DFT results

With r2SCAN, we obtain for Ca2AmSbO6 (Pc) a magnetization of 0.52 T.